Computed values

When ZrIr3(100) (Pm-3m) on a magnesium fluoride (110) (P42/mnm) substrate is calculated with r²SCAN+rVV10 with HSE06 band edges (remark: this method failed a lab check: a barrier's change between two metals on one substrate), the barrier height ΦBn is 2.84 eV and the barrier height ΦBp is 6.79 eV. When a film of chromium dioxide (101) (P42/mnm) on SrAu2O4(110) (I41/a) is calculated with r²SCAN+rVV10, the shortest nearest-neighbour distance across the interface is 1.62 Å and the interface dipole is 1.00 eV. When a film of Ti2AlN(0001) (P63/mmc) on praseodymium(III) oxide (0001) (P-3m1) is calculated with r²SCAN+rVV10, the shortest nearest-neighbour distance across the interface is 2.04 Å and the interface dipole is 2.73 eV. When the gallium arsenide (001)/VPd3 interface is calculated with r²SCAN with HSE06 band edges (remark: this method failed its lab check), the barrier height ΦBn is 0.64 eV and the barrier height ΦBp is 0.58 eV. When Pnma LaInO3(100) on P-4m2 HgCdTe2(100) [zincblende (110)] is calculated with r²SCAN+rVV10 with HSE06 band edges, the VBO (LaInO3 − HgCdTe2) is -2.10 eV and the CBO (LaInO3 − HgCdTe2) is 1.82 eV. We ran r²SCAN+rVV10 on the gold(111)/yttrium fluoride (111) interface (remark: this method failed a lab check: a work of adhesion's change between two substrates) and found that its work of separation is 0.49 J m-2, its adhesion energy Wad (capped at twice the metal's surface energy) is 0.49 J m-2 and its contact angle is 127 °. We ran r2SCAN meta-GGA on the c-BN(001)/dimolybdenum boride interface and found that its interfacial energy γ is 4.20 J m-2. We ran r²SCAN+rVV10 on a film of Cu3Al(021) (Pmmn) on Sb2TeSe2(0001) (R3m) and found that its shortest nearest-neighbour distance across the interface is 2.52 Å. We ran r²SCAN+rVV10 on a WSSe/PtSTe van der Waals heterostructure and found that its interlayer binding energy per unit area is 15.99 meV/Å^2, its interlayer separation is 3.742 Å and its interface dipole is -0.003 eV. When MgS/Zn0.5625Mg0.4375S0.6875Se0.3125 on MgS(001) is calculated with HSE06 + SOC, the CBO (Zn0.5625Mg0.4375S0.6875Se0.3125 − MgS) is -0.318 eV, the VBO (MgS − Zn0.5625Mg0.4375S0.6875Se0.3125) is -0.968 eV, the calculated band gap Eg of MgS is 4.539 eV and the calculated band gap Eg of Zn0.5625Mg0.4375S0.6875Se0.3125 is 3.253 eV. When the ML WSSe (S side down)/cadmium(0001) interface is calculated with r²SCAN+rVV10 with HSE06 band edges (remark: this method failed a lab check: a barrier's change between two contacts, against spectra), the barrier height ΦBn is 0.247 eV and the barrier height ΦBp is 1.683 eV. When tantalum disilicide (10-10) (P6422) on a calcium molybdate (112) (I41/a) substrate is calculated with r²SCAN+rVV10 with HSE06 band edges (remark: this method failed a lab check: a barrier's change between two metals on one substrate), the barrier height ΦBn is 0.42 eV and the barrier height ΦBp is 4.40 eV. When C in place of As at the interface of Au(001) on GaAs(001) (1.56×10¹⁴ per cm²) is calculated with HSE06 hybrid DFT (remark: a coarse k-mesh; an idealized interface; the same calculation in r2SCAN failed its lab check on Si and Ge), the ΔΦBn (doped − undoped) is 0.15 eV. When a film of TbHg(110) (Pm-3m) on aluminum antimonide (110) (F-43m) is calculated with r²SCAN+rVV10, the shortest nearest-neighbour distance across the interface is 2.74 Å and the interface dipole is -0.61 eV. When Zr0.8Al0.2O1.38N0.35 on a gallium nitride substrate is calculated with r²SCAN with hybrid band edges (remark: a learned potential made the glass; this method failed a lab check: barrier for electrons), the electron injection barrier is 0.962 eV. We ran r²SCAN with HSE06 band edges on a crystalline TiZrN2 gate electrode on hafnium silicate, interfacial oxygen 2 nm⁻² (remark: a learned potential made the glass; doubtful) and found that its barrier height ΦBp is 4.171 eV.